Computed values

P on Si's site with added H near the interface of HfO2/SiO2 on Si(001), 3.1 Å into the Si from interface 1, the upper (001) face of Si against SiO2
functional: r2SCAN
remark: one site in one model; the passivant doesn't stay bonded at the defect; not checked against measurements
defect binding energy (positive if binding is favorable) relative to H_i placed 6.5 Å inside the Si, with the Fermi energy at the VBM of Si: -0.19 eV
hydrogen binding energy relative to its interstitial position 6.5 Å into the silicon (Fermi energy at the centre of the Si band gap, positive if favourable): 0.57 eV
Eb (relative to H_i at 6.5 Å depth in Si, EF = EC of Si, positive if bound): 0.94 eV